DFT results

Q: What does hybrid DFT (HSE06) give for a neutral O monovacancy (site 1 of 3) in Gd₂Si₂O₇ in No. 12 (33-atom supercell, referenced to the pure elements) (remark: doubtful: it includes the strain energy of another functional's geometry)?
A: The defect formation energy is 6.00 eV.